First-principles data

Crystal & Case & Functional & Remark & Average length of the stretching bonds [angstrom] \\
\hline
amorphous SiO2 with 4.1 OH per nm² & band of the O-H stretch of hydrogen-bonded OH bonded to Si (one mode per cell) at the reacting site after the step O-H* + (O)2Hf(C5H5)(NMe2)* → (O)3Hf(C5H5)* + HNMe2 (earlier: HfCp(NMe2)3 binds at O-H and loses NMe2 as HNMe2, then the grafted group loses NMe2 as HNMe2 to another O-H), 1.5 nm² cell & PBEsol & one small patch, and a learned potential made the glass; the product may have lower forms & 0.984 \\